Calculated properties

| formula | method | remark | result |
|---|---|---|---|
| NbB$_{2}$(10$\bar{1}$1)/InSb(110) stack | r2SCAN+rVV10 | this method failed a lab check: work of separation | work of interfacial separation 1.05 J/m^2 |
| V(111)/Ti$_{5}$Si$_{3}$(0001) stack, coincidence cell 2 | r2SCAN+rVV10 | - | work of interfacial separation 4.87 J/m^2; minimum atom–atom distance between film and substrate 2.43 Å; contact potential difference Φ(V) − Φ(Ti$_{5}$Si$_{3}$) -0.501 eV |
| CoAl(110)/Al(110) stack, coincidence cell 2 | r2SCAN+rVV10 | - | work of interfacial separation 2.99 J/m^2; minimum atom–atom distance between film and substrate 2.43 Å; contact potential difference Φ(CoAl) − Φ(Al) 0.771 eV |
| LiNbO$_{2}$(0001)/Zr$_{3}$GeO$_{8}$(101) stack | r2SCAN+rVV10 | - | work of interfacial separation 1.90 J/m^2; minimum atom–atom distance between film and substrate 1.88 Å; interface dipole potential -1.94 eV |
| In(110)/Pt$_{2}$Ge(10$\bar{1}$1) stack | r2SCAN+rVV10 | - | work of interfacial separation 2.54 J/m^2; minimum atom–atom distance between film and substrate 2.67 Å; contact potential difference Φ(In) − Φ(Pt$_{2}$Ge) -1.00 eV |
| KCuO$_{2}$(010)/trigonal La$_{2}$O$_{3}$(0001) stack | r2SCAN+rVV10 | - | work of interfacial separation 0.203 J/m^2; minimum atom–atom distance between film and substrate 2.69 Å; interface dipole potential -0.896 eV |
| ScAlN$_{2}$(110) [wurtzite (10-10)]/Ca$_{3}$SiO(100) stack | r2SCAN+rVV10 | - | work of interfacial separation 1.67 J/m^2; minimum atom–atom distance between film and substrate 2.38 Å; interface dipole potential 0.240 eV |
| NaInS$_{2}$(10$\bar{1}$1)/Bi$_{2}$O$_{2}$Se(101) stack | r2SCAN+rVV10 | - | work of interfacial separation 0.596 J/m^2; minimum atom–atom distance between film and substrate 2.26 Å; interface dipole potential -0.0942 eV |
| B$_{13}$C$_{2}$(0001)/WC(11$\bar{2}$0) stack | r2SCAN+rVV10 | - | work of interfacial separation 5.50 J/m^2; minimum atom–atom distance between film and substrate 1.59 Å; contact potential difference Φ(B$_{13}$C$_{2}$) − Φ(WC) 0.440 eV |
| Ag(110)/Ca$_{3}$WO$_{6}$(001) stack, coincidence cell 4 | r2SCAN+rVV10 | this method failed a lab check: work of separation | work of interfacial separation 0.916 J/m^2 |
| AlGaAs$_{2}$(112) [zincblende (110)]/Rb$_{2}$S(110) stack | r2SCAN+rVV10 | - | work of interfacial separation 0.808 J/m^2; minimum atom–atom distance between film and substrate 2.27 Å; interface dipole potential 3.22 eV |
| Ir(111)/Hf-terminated SrHfO$_{3}$(101) (orthorhombic perovskite type) stack | r2SCAN+rVV10 | this method failed a lab check: a work of adhesion's change between two substrates | work of separation (WoS) 1.55 J/m^2; work of adhesion (lesser of the work of separation and twice the metal surface energy) 1.55 J/m^2; Young's contact angle 118 ° |